We ran PBEsol+DMFT at 600 K on CrVO3 (R-3) (double counting: following, kelvin: 600) and found that its proportion of states on the magnetic ions at the poorer edge of the DMFT band gap, defined as 0 if the gap is absent or set by a broad band is 83 %.
When TiFe3Co8Al4 (Pm-3m) (double counting: fixed, kelvin: 1200) is calculated with PBEsol+DMFT at 1200 K with a fixed double counting, the proportion of states on the magnetic ions at the poorer edge of the DMFT band gap, defined as 0 if the gap is absent or set by a broad band is 0.0 %.
When CaCoSi2O6 (C2/c) (double counting: following, kelvin: 600) is calculated with PBEsol+DMFT at 600 K, the proportion of states on the magnetic ions at the poorer edge of the DMFT band gap, defined as 0 if the gap is absent or set by a broad band is 80 % and the DMFT lasting moment m averaged over the Co sites is 2.9 μ_B.
We ran PBEsol+DMFT at 600 K with a fixed double counting on CoTi₃S₆ (R-3) (double counting: fixed, kelvin: 600) and found that its proportion of states on the magnetic ions at the poorer edge of the DMFT band gap, defined as 0 if the gap is absent or set by a broad band is 0.0 %.